r²SCAN run on amorphous InGaZnO4 of low density (5.53 g/cm³), Zn atom (bonded to 4 O; 3.45 Å from the defect) at interstitial H (charge -1; as H on metal; nearest metals In at 1.9 Å, In at 2.0 Å, Zn at 2.2 Å, Ga at 3.2 Å and Zn at 3.3 Å) (remark: such values missed their lab check; a learned potential made the glass; usually not the lowest form at this charge; the sign means little, as η is near 1) finished: quadrupole coupling C_Q of ⁶⁷Zn = 20.1 MHz, field-gradient asymmetry η = 0.98
LAK on r2SCAN geometries run on amorphous In-Zn oxide (In:Zn = 2:1), Zn atom (bonded to 4 O; 3.98 Å from the defect) at an O vacancy holding one H (charge +1; as H on metal; the missing O was bonded to 3 In; nearest metals In at 2.0 Å, In at 2.1 Å, In at 2.8 Å, In at 3.3 Å and In at 3.7 Å) (remark: such values missed their lab check; a learned potential made the glass) finished: quadrupole coupling C_Q of ⁶⁷Zn = -24.7 MHz
r²SCAN run on a-InGaZnO (In:Ga:Zn = 4:2:3), Zn atom (bonded to 4 O; 2.77 Å from the defect) at an O vacancy holding two H (charge +2; as one H on metal and a hydroxyl; the missing O was bonded to 3 In; nearest metals In at 2.1 Å, In at 2.5 Å, Zn at 2.8 Å, In at 2.9 Å and Zn at 3.4 Å) (remark: such values missed their lab check; a learned potential made the glass) finished: quadrupole coupling C_Q of ⁶⁷Zn = 29.7 MHz, field-gradient asymmetry η = 0.30
HSE06 on r2SCAN geometries run on amorphous In-Ga-Zn oxide (In:Ga:Zn = 1:3:6), Zn atom (bonded to 4 O; 3.74 Å from the defect) at an O vacancy holding one H (charge +1; as H on metal; the missing O was bonded to 1 Ga and 2 Zn; nearest metals Ga at 1.8 Å, Zn at 1.9 Å, Zn at 2.3 Å, Zn at 2.6 Å and Ga at 3.3 Å) (remark: such values missed their lab check; a learned potential made the glass) finished: quadrupole coupling C_Q of ⁶⁷Zn = 38.0 MHz
r2SCAN with semicore states run on a-GaZnO (Ga:Zn = 2:1), Zn atom (bonded to 5 O at 1.99 to 2.16 Å), pristine structure from quench run 1 (remark: such values missed their lab check; a learned potential made the glass) finished: quadrupole coupling C_Q of ⁶⁷Zn = 17.9 MHz
HSE06 on r2SCAN geometries run on amorphous In-Zn oxide (In:Zn = 1:3), Zn atom (bonded to 5 O; 3.21 Å from the defect) at an O vacancy holding two H (charge 0; as two H on metals; the missing O was bonded to 1 In and 3 Zn; nearest metals Zn at 1.9 Å, Zn at 2.1 Å, Zn at 2.2 Å, In at 2.3 Å and Zn at 3.0 Å) (remark: such values missed their lab check; a learned potential made the glass) finished: quadrupole coupling C_Q of ⁶⁷Zn = 21.1 MHz
HSE06 on r2SCAN geometries run on a-InGaZnO (In:Ga:Zn = 1:1:4), Zn atom (bonded to 4 O at 1.90 to 2.06 Å) (the lower in coupling of 2 such), pristine structure from quench run 2 (remark: such values missed their lab check; a learned potential made the glass) finished: quadrupole coupling C_Q of ⁶⁷Zn = -26.3 MHz
r²SCAN run on a-InGaZnO (In:Ga:Zn = 2:1:2), Zn atom (bonded to 4 O at 1.91 to 2.19 Å), pristine structure from quench run 3 (remark: such values missed their lab check; a learned potential made the glass) finished: quadrupole coupling C_Q of ⁶⁷Zn = 33.8 MHz, field-gradient asymmetry η = 0.72
r²SCAN run on a-InGaZnO (In:Ga:Zn = 5:1:3), Zn atom (bonded to 4 O; 2.45 Å from the defect) at interstitial H (charge -1; as a hydroxyl; nearest metals Zn at 2.4 Å, Zn at 2.5 Å, In at 2.5 Å, In at 2.9 Å and In at 3.3 Å) (remark: such values missed their lab check; a learned potential made the glass; it may ionize in a larger cell; metals trap two of the electrons, and in HSE06 such forms are almost never as stable as charge +1; includes a lasting rearrangement of the glass) finished: quadrupole coupling C_Q of ⁶⁷Zn = 18.1 MHz, field-gradient asymmetry η = 0.21
HSE06 on r2SCAN geometries run on a-GaZnO (Ga:Zn = 1:5), Zn atom (bonded to 4 O at 1.95 to 2.06 Å) (the higher in coupling of 2 such), pristine structure from quench run 2 (remark: such values missed their lab check; a learned potential made the glass) finished: quadrupole coupling C_Q of ⁶⁷Zn = 22.5 MHz
LAK on r2SCAN geometries run on a-InZnO (In:Zn = 1:5), Zn atom (bonded to 4 O at 1.88 to 2.08 Å) (the higher in coupling of 2 such), pristine structure from quench run 1 (remark: such values missed their lab check; a learned potential made the glass) finished: quadrupole coupling C_Q of ⁶⁷Zn = -29.2 MHz
LAK on r2SCAN geometries run on a-InGaZnO (In:Ga:Zn = 10:1:1), Zn atom (bonded to 4 O; 3.66 Å from the defect) at interstitial H (charge +1; as a hydroxyl; nearest metals Zn at 2.2 Å, In at 2.5 Å, In at 2.6 Å, In at 2.7 Å and In at 2.9 Å) (remark: such values missed their lab check; a learned potential made the glass) finished: quadrupole coupling C_Q of ⁶⁷Zn = -21.8 MHz